First-principles data

| Formula | Symmetry | Case | Functional | Remark | Highest phonon wavenumber at q = 0 (without LO–TO splitting) [1/cm] |
|---|---|---|---|---|---|
| tetragonal BiTaO₄ | I4₁/a, #88 | - | WC | without LO-TO splitting | 794 |
| rhombohedral In₄AlAs₄Sb | R3m, #160 | shear strain of +2.25% between the [11̄00] and [112̄0] directions | PET-MAD-S 1.6+D3(BJ) (machine-learned potential) | without LO-TO splitting | 360 |
| cubic Sr₄Zr₃PbO₁₂ | Im3̄m, #229 | - | r2SCAN meta-GGA | without LO-TO splitting | 817 |
| rhombohedral ordered CdS₀.₂₅Se₀.₇₅ | R3m, #160 | ε_biax = +2% in the (0001) plane | PET-OMat-S (machine-learned potential) | without LO-TO splitting | 252 |
| rhombohedral LiLaNI | R3m, #160 | - | PET-OMAD-S+D3(BJ) (machine-learned potential) | without LO-TO splitting | 587 |
| monoclinic RbLiCdO₂ | C2/m, #12 | - | MACE-MPA-0+D3(BJ) (machine-learned potential) | without LO-TO splitting | 481 |
| hexagonal LaCuPb | P6₃mc, #186 | in the LaAgPb lattice | PET-OMAD-S (machine-learned potential) | without LO-TO splitting | 123 |
| cubic Laves phase NbCr₂ | - | under biaxial strain of +1.5% in the (001) plane, other dimensions fixed | HISS | without LO-TO splitting | 394 |
| cubic CrC | Fm3̄m, #225 | - | r2SCAN meta-GGA | without LO-TO splitting | 434 |
| orthorhombic AlB₃P₂Sb₂ | Cmm2, #35 | 12 GPa | DFT (PBEsol) | without LO-TO splitting | 691 |
| tetragonal ScTiCu₄GaAl | P4/mmm, #123 | - | DFT (PBEsol) | without LO-TO splitting | 323 |
| cubic TaNiSi | F4̄3m, #216 | ε_biax = +1% in the (001) plane | MACE-MPA-0 (machine-learned potential) | without LO-TO splitting | 309 |
| rhombohedral TiAs₂S₆ | R3, #146 | ε_biax = +1.5% in the (0001) plane | BEEF-vdW | without LO-TO splitting | 369 |
| monoclinic B₅P₂AsBi₂ | C2, #5 | 5 GPa | r2SCAN meta-GGA | without LO-TO splitting | 766 |
| tetragonal RbMg₄P₂Sb | P4/mmm, #123 | - | r2SCAN meta-GGA | without LO-TO splitting | 335 |
| tetragonal Hf₂MnRh | P4/mmm, #123 | uniaxial [110] strain of -1.6% | DFT (PBEsol) | without LO-TO splitting | 240 |